| Crystal | Case | Method | Remark | Binding energy (positive if bound) relative to 2 separate atoms of interstitial H 2.8 Å into the amorphous SiO2 (Fermi level at mid-gap of orthorhombic Hf0.5Zr0.5O2) [eV] |
|---|---|---|---|---|
| near-interface O vacancy complexed with 2 H atoms at o-Hf₀.₅Zr₀.₅O₂(100)/a-SiO₂ | 0.6 Å deep in a-SiO₂, measured from interface 1 | r²SCAN | one site in one model; includes a wider rearrangement of the stack; not checked against measurements | -0.08 |